| Formula | Symmetry | Theory | Remark | top zone-centre optical mode [cm-1] |
|---|---|---|---|---|
| Sr2CdTeO6 | C2/m | PBEsol | without LO-TO splitting | 693 |
| digallium pentatelluride | C2/m | PET-OMAD-S+D3(BJ) (machine-learned potential) | without LO-TO splitting | 241 |
| TaNbNi2Al4 intermetallic | Cm | PBEsol | without LO-TO splitting | 381 |
| YNi2Al2 | I4/mmm | PBEsol | without LO-TO splitting | 351 |
| LaAuGaAl2 intermetallic | Imm2 | PET-OMat-S (machine-learned potential) | without LO-TO splitting | 323 |
| BaNiAuP (barium nickel gold phosphide) | P4/nmm | PBEsol | without LO-TO splitting | 329 |
| NbSi2C3 | Imm2 | PBEsol | without LO-TO splitting | 772 |
| LaBrI2 | Cmcm | MACE-MPA-0+D3(BJ) (machine-learned potential) | without LO-TO splitting | 161 |